Q: What does r2SCAN+rVV10 give for orthorhombic dicalcium silicate (010)/tetragonal zirconia(100)?
A: The interfacial work of separation is 1.63 J/m^2, the shortest film–substrate distance is 2.05 Å and the interfacial dipole energy is -1.30 eV.

Task: estimate the r2SCAN+rVV10 with HSE06 band edges result for orthorhombic bismuth trifluoride (010) on top of cubic gallium nitride (100).
Answer: valence band discontinuity ΔE<sub>v</sub> (positive if higher in the film) -1.72 eV

Q: What does r2SCAN+rVV10 with HSE06 band edges give for the MoSeTe/HfSSe vdW heterojunction (remark: unreliable, as it has next to no gap)?
A: The conduction band discontinuity ΔE<sub>c</sub> (positive if higher in the top layer) is 1.29 eV.

Q: What does r2SCAN+rVV10 with HSE06 band edges give for a rock-salt indium monotelluride (110) contact to cubic YAG(110) (remark: this method failed a lab check: a barrier's change between two metals on one substrate)?
A: The n-type SBH is 2.65 eV and the p-type SBH is 3.60 eV.

Q: What does r2SCAN+rVV10 with HSE06 band edges give for P-3m1 SrMg2Sb2(0001) on P42/mnm TiO2(101), fit 3?
A: The valence band discontinuity ΔE<sub>v</sub> (positive if higher in the film) is 2.98 eV and the conduction band discontinuity ΔE<sub>c</sub> (positive if higher in the film) is 0.899 eV.

Task: estimate the r2SCAN+rVV10 result for monolayer MoSSe (S side down) on Au(111).
Answer: ideal work of separation (unrelaxed) 0.634 J/m^2, interfacial spacing 2.85 Å, work function Φ of the contact 5.35 eV and vacuum level with the sheet relative to that without it -1.20 eV

Task: estimate the r2SCAN+rVV10 result for β-Mn-type Mo<sub>3</sub>Al<sub>2</sub>C(110)/tetragonal AlInP<sub>2</sub>(100) [zincblende (110)] (remark: this method failed a lab check: work of separation).
Answer: interfacial work of separation 2.15 J/m^2

Task: estimate the r2SCAN+rVV10 result for Cmcm CaPtO3(010) on Pbam Ca2SnO4(010).
Answer: interfacial work of separation 2.21 J/m^2, shortest film–substrate distance 2.19 Å and interfacial dipole energy -2.01 eV